First-principles data

formula & case & method & remark & charge state stable throughout the band gap of In$_{0.5}$Ga$_{0.5}$As [e] \\
\hline
C_As near the interface of Al$_{2}$O$_{3}$ on In$_{0.5}$Ga$_{0.5}$As(001) with As termination & distance from interface 1 3.8 Å, within In$_{0.5}$Ga$_{0.5}$As, upper (001) face ending in As and adjoining Al$_{2}$O$_{3}$ & HISS & one site in one model; shallow levels aren't counted & -1 \\